First-principles data

r2SCAN+rVV10 predicts that Sn2CaAs2 [R-3m] has a R at λ = 450 nm of 54 %, a R at λ = 550 nm of 46 %, a R at λ = 633 nm of 45 % and a R at λ = 650 nm of 45 %.

r2SCAN meta-GGA predicts that HgRu2Lu3 [P4/mmm] has a R at λ = 450 nm of 42 %, a R at λ = 550 nm of 45 %, a R at λ = 633 nm of 48 % and a R at λ = 650 nm of 49 %.